DFT results

InBi4Se7 (P-3m1, no. 164), neutral bismuth-site vacancy (site 2 of 2), 36-site supercell, all Δμ = 0 relative to the elemental phases by r2SCAN+D3(BJ) → formation energy 2.7 eV
Zr3TiSe8 (R-3m, no. 166), 2D form, number of layers: 2 by HSE06+D3 → theoretical band gap 0.7 eV
GaAlNSb (Cc, no. 9), (010) slab, thickness t = 3.7 Å by DFT (LDA) → ionization potential 5.4 eV
Ga4AlP3As2 (R3m, no. 160), (11-20) slab, thickness t = 7.8 Å by DFT (r2SCAN) → surface energy 0.8 J/m2
HfZrS2Se2 (P3m1, no. 156), chlorine substitutional on sulfur (site 3 of 4), 1 of 12 replaced by DFT (r2SCAN) (remark: doubtful: the moment doesn't fit the electron count, so bands are partly filled on this k-mesh) → net spin moment of the cell 0.619 μB, largest spin moment on one atom 0.111 μB
MgHf2Ni2 (P4/mbm, no. 127), (100) slab, thickness t = 3.6 Å by hybrid DFT (HSE06) → work function 3.5 eV
Ga7AsSb6 (Imm2, no. 44) by DFT (r2SCAN) → theoretical widest gap near the Fermi level 0.290 eV, theoretical gap between filled and empty levels 0.290 eV
Ti4GaC2S (P-6m2, no. 187), (11-20) slab, thickness t = 7.8 Å by hybrid DFT (HSE06) → theoretical band gap 0.0 eV
Ag3SbTe4 (C2/m, no. 12), arsenic substitutional on tellurium (next to 4 Ag and 2 Sb), 1 of 12 replaced by DFT (r2SCAN) → density of states within about 0.4 eV of the Fermi level 0.424 states/eV per atom
Zr4Ag4Si3Ge5 (I4mm, no. 107) by PET-OMAD-S (machine-learned potential) → transverse speed of sound in a polycrystal 2.934 km/s, elastic Debye temperature 376.7 K
CaCu2Zn9 (P6/mmm, no. 191), neutral copper-site vacancy, 36-site supercell, all Δμ = 0 relative to the elemental phases by DFT (LDA) (remark: doubtful: it includes the strain energy of another functional's geometry) → formation energy 1.3 eV
MoAl5 (R-3c, no. 167), cadmium substitutional on molybdenum, 1 of 8 replaced by DFT (r2SCAN) → substitution energy 3.6 eV
Ba2Ga3Al4Ge (P-4m2), neutral Ga-on-Al antisite (site 3 of 3), 40-atom cell by DFT (PBEsol) → density of states within about 0.4 eV of the Fermi level 0.273 states/eV per atom
Y2Hf3Zn2 (R3m, no. 160), indium substitutional on zinc (next to 4 Hf, 4 Y and 3 Zn), 1 of 8 replaced by PET-OMAD-S (machine-learned potential) → substitution energy -0.1 eV
VTe2 (R3m), sheet, 2 layers by rev-vdW-DF2 → density of states within about 0.2 eV of the Fermi level 0.325 states/eV per atom, spin polarisation near the Fermi level -32.93 %, largest spin moment on one atom 0.929 μB
Sn2GeSi (P6_3mc, no. 186) by DFT (LDA) → density of states within about 0.4 eV of the Fermi level 0.234 states/eV per atom
Y4ScAg5 (P4/mmm), (110) surface, 5.0 Å film by DFT (PBEsol) → surface energy 1.1 J/m2
Ga2Al (P4/mmm, no. 123), neutral aluminum self-interstitial, Ga-rich environment, 54 atoms per supercell by DFT (r2SCAN) → formation energy 0.4 eV
ZnGaNO (Pmc2_1, no. 26) by DFT (PBEsol) → formation energy -1.0 eV/atom
FeIr2Rh (Pmm2, no. 25) by PBEsol+DMFT (remark: not the ground state) → largest lasting moment of a d shell in the paramagnet 1.640 μB, largest instantaneous moment of a d shell 2.350 μB, mass enhancement of the quasiparticles 2.306
YSc2Cu (Cmcm, no. 63), neutral copper-on-scandium antisite, 32-site supercell, all Δμ = 0 relative to the elemental phases by r2SCAN+SOC (remark: doubtful: it includes the strain energy of another functional's geometry) → formation energy 0.6 eV
α-Ga2O3 (R-3c, no. 167), beryllium substitutional on gallium, 1 of 16 replaced by DFT (r2SCAN) → lattice constant a 4.958 Å, lattice constant c 13.53 Å, mean distance from the doped site to its 6 nearest neighbours 2.197 Å, change in volume per atom -0.414 %
Ag3Br4Cl (Cm, no. 8) by TM (remark: doubtful: it includes the strain energy of another functional's geometry) → energy of mixing from Ag3Cl5 and Ag3Br5 in the C2/m structure 0.787 meV/atom
AgCu3 (R-3m), Li substituting for Ag, 25% Li by DFT (LDA) → density of states within about 0.4 eV of the Fermi level 0.294 states/eV per atom